Simulation summary

Within r²SCAN+U, F7 K1 Ti2 (#10) is found to have a formation energy of -3.60 eV/atom.
Within r²SCAN+rVV10, Cl6 Mg1 Ni1 Rb2 (#123) is found to have a volume of 23.4 Å³/atom.
C1 Fe2 Si2 Th1 (#123) was studied in r2SCAN, where its volume equals 14.0 Å³/atom.
double perovskite calcium orthotellurate was studied in DD-r²SCANH with spin-orbit coupling, where its excess of the least direct gap over the band gap by DD-r2SCANH equals 0.30 eV.
Cr3IrO6F2 (Cmmm) (double counting: following, kelvin: 600) was studied in PBEsol+DMFT at 600 K, where its magnetic ions' share of the states at the poorer edge of the gap by DMFT, taken as 0 if there is no gap or a wide band sets it equals 0.0 % and its mean lasting moment of the Cr atoms by DMFT equals 2.8 μB.
P1 S1 U1 (#129) was studied in r2SCAN, where its formation energy equals -1.48 eV/atom.
Within r²SCAN+D4, silver bismuth sulfide (#162) is found to have a formation energy of -0.27 eV/atom. Measurements on AgBiS2 (phase not stated) find a formation enthalpy of -118.6 kJ/mol, or -0.3073 eV/atom (298 K, EMF).
As2 C1 S2 U5 (#12) was studied in r2SCAN, where its largest atomic moment equals 2.28 μB, its magnetisation equals 0.00 T, its size of the spin polarisation at Fermi level equals 0.0 % and its lead of parallel spins over the best other order equals -4 meV per magnetic atom.
F4 Pd1 Zn1 (#109) was studied in r2SCAN, where its largest altermagnetic splitting equals 0.36 eV, its mean altermagnetic splitting equals 0.053 eV and its lead of the best altermagnetic order over the best other equals 6.2 meV per magnetic atom.
Within HSE06, LuAl3Se6 (C2/m) is found to have a calculated least direct gap of 1.77 eV.
Within HSE06, Li1 N2 Ta1 (#141) is found to have a calculated band gap of 0.82 eV.
La2 O11 Sr5 V2 (#139) was studied in r²SCAN+U, where its energy above competing phases equals 44 meV/atom.
Within r²SCAN+rVV10, Se5 Sn1 Y2 (#38) is found to have a volume of 24.0 Å³/atom.
Within HSEsol, K2SbCl6 (P-1) is found to have a formation energy of -1.43 eV/atom.
magnesium tetrafluoroborate (#164) was studied in vdW-DF-cx, where its calculated excess of a free layer's least direct gap over its band gap equals 0.00 eV, its depth of a free layer's highest filled level below the vacuum's equals 9.89 eV, its step in the vacuum level across a free layer equals 0.00 eV, its calculated excess of a free layer's band gap over the crystal's equals -0.06 eV and its net moment of a free layer equals 0 μB per nm².
LiPd2Cd (Fm-3m) was studied in r2SCAN, where its density equals 8.94 g/cm³, its energy above competing phases equals -23 meV/atom, its cohesive energy equals 3.17 eV/atom and its states at Fermi level equals 0.18 per eV per atom.